DFT results

| formula | system | functional | remark | initial-state Bader charge of Ru (no core hole) [e] | final-state partial charge on Ru from Bader analysis, including the charge of the core hole [e] |
|---|---|---|---|---|---|
| pristine ruthenium (0001) substrate | surface Ru atom (bonded to 9 Ru, and to Cl and W of the adsorbate; 0.1 Å above the adsorbate-free surface's top heavy atom) beside reacted WOCl4 (split into Cl3OW (on Ru) and Cl (on Ru)), coverage 0.99 per nm² | r2SCAN on r2SCAN+rVV10 geometries | other products may be lower | 0.04 | -0.24 |